CsCl-type TiRu, [111] axis strained by -4.5%, remaining dimensions unchanged
functional: r2SCAN
density of states within about 0.2 eV of the Fermi level: 0.227 states/eV per atom
mean Fermi velocity: 7.864 10⁵ m/s
energy relative to the unstrained cell: 36.10 meV/atom
uniaxial stress, positive in tension: -18.81 GPa